Computed values

Q: What does transition-state theory on rev-vdW-DF2//r2SCAN+rVV10 give for the etch step *TiF3 + HF(g) → *TiF3-F + H (on 1 O) (HF splitting its H-F bond; once the site has reacted with 3 HF) on clean anatase TiO2 (101) slab (1.16 nm² surface cell) (remark: not checked against measurements; a lower path may exist)?
A: The log10 of the reaction rate per free site (s⁻¹) from the gas at 1 Torr and 250 °C is 3.6, the log10 of the reaction rate per free site (s⁻¹) from the gas at 1 Torr and 600 °C is 3.3, the base-10 logarithm of the forward rate constant in s⁻¹ at 25 °C, with the adsorbed state as the initial state is 1.4, the base-10 logarithm of the forward rate constant in s⁻¹ at 250 °C, with the adsorbed state as the initial state is 6.7 and the base-10 logarithm of the forward rate constant in s⁻¹ at 600 °C, with the adsorbed state as the initial state is 9.5.

Task: estimate the transition-state theory on rev-vdW-DF2//r2SCAN+rVV10 result for the reaction O-Hf(C5H5)(NMe2)2* + O3 → O-Hf(NMe2)2(C5H5O3)* (oxidant's insertion; following O-H* + HfCp(NMe2)3 → O-Hf(C5H5)(NMe2)2* + HNMe2; the grafted Hf is bonded to one O of the surface) on α-cristobalite SiO2(101) with 4.9 single Si-OH groups per nm² (1.63 nm² surface cell) (remark: not checked against measurements; a lower path may exist; a spin crossing wasn't calculated; one determinant describes ozone poorly).
Answer: log10 of the reaction rate per free site in s⁻¹ from the gas at 1 Torr and 100 °C 2.9, log10 of the reaction rate per free site in s⁻¹ from the gas at 1 Torr and 200 °C 2.5, log10 of the reaction rate per free site in s⁻¹ from the gas at 1 Torr and 300 °C 2.2 and log10 of the reaction rate per free site in s⁻¹ from the gas at 1 Torr and 400 °C 2.1

Task: estimate the transition-state theory on HSE06-D3(BJ)//r2SCAN+rVV10 result for the reaction Si-H* + SiH2I2 → Si-SiH2I* + HI (ligand exchange on a hydrogen-ended surface) on H-passivated Si(100)-(2×1), each dimer atom bonded to one H (1.18 nm² surface cell) (remark: not checked against measurements).
Answer: log10 of the reaction rate per free site in s⁻¹ from the gas at 1 Torr and 100 °C -10.6, log10 of the reaction rate per free site in s⁻¹ from the gas at 1 Torr and 200 °C -8.2, log10 of the reaction rate per free site in s⁻¹ from the gas at 1 Torr and 300 °C -6.5, log10 of the reaction rate per free site in s⁻¹ from the gas at 1 Torr and 400 °C -5.4, base-10 logarithm of the rate constant (s⁻¹) at 100 °C, with the adsorbed state as the initial state -5.9 and base-10 logarithm of the rate constant (s⁻¹) at 200 °C, with the adsorbed state as the initial state -1.9

Q: What does transition-state theory on HSE06-D3(BJ)//r2SCAN+rVV10 give for the reaction SiH4(g) → SiH3* + H* (dissociative adsorption; SiH3 goes to the C atom and H to the Si atom) at two bonded surface atoms (bare Si and bare C) on 4H-SiC(11-20), otherwise H-terminated (1.07 nm² surface cell) (remark: r2SCAN+rVV10 missed its lab check on barriers)?
A: The log10 of the reaction rate per free site in s⁻¹ from the gas at 1 Torr and 1100 °C is 3.7, the log10 of the reaction rate per free site in s⁻¹ from the gas at 1 Torr and 1350 °C is 3.6, the log10 of the reaction rate per free site in s⁻¹ from the gas at 1 Torr and 1600 °C is 3.5, the base-10 logarithm of the rate constant (s⁻¹) at 1100 °C, with the adsorbed state as the initial state is 11.2 and the base-10 logarithm of the rate constant (s⁻¹) at 1350 °C, with the adsorbed state as the initial state is 11.2.

Task: estimate the transition-state theory on rev-vdW-DF2//r2SCAN+rVV10 result for the reaction H2(g) + Br* → H* + HBr(g) (exchange with a surface group; the two bonds swap partners) at a surface Ge atom on Br/Ge(111) (1.25 nm² surface cell) (remark: not checked against measurements; a higher saddle may lie on the way).
Answer: log10 of the reaction rate per free site in s⁻¹ from the gas at 1 Torr and 300 °C -13.5, log10 of the reaction rate per free site in s⁻¹ from the gas at 1 Torr and 400 °C -10.9 and log10 of the reaction rate per free site in s⁻¹ from the gas at 1 Torr and 500 °C -9.0

Task: estimate the transition-state theory on r2SCAN+rVV10 result for the reaction SiHCl3(g) → SiHCl2* + Cl* (dissociative adsorption) at the two atoms of one dimer (bare Si and bare Si) on Si0.5Ge0.5(001) 2×1 surface with spectator H adatoms away from the reaction site (2.46 nm² surface cell) (remark: this method missed its lab check on barriers; one random arrangement of the alloy).
Answer: log10 of the reaction rate per free site in s⁻¹ from the gas at 1 Torr and 400 °C 1.6, log10 of the reaction rate per free site in s⁻¹ from the gas at 1 Torr and 600 °C 1.6, log10 of the reaction rate per free site in s⁻¹ from the gas at 1 Torr and 800 °C 1.6, log10 of the reaction rate per free site in s⁻¹ from the gas at 1 Torr and 1000 °C 1.7, base-10 logarithm of the rate constant (s⁻¹) at 400 °C, with the adsorbed state as the initial state 9.9 and base-10 logarithm of the rate constant (s⁻¹) at 600 °C, with the adsorbed state as the initial state 10.4